orthorhombic IrSi2Ti in Pmc2_1, (010) slab, thickness t = 9.3 Å by PBE → vacuum work function 4.73 eV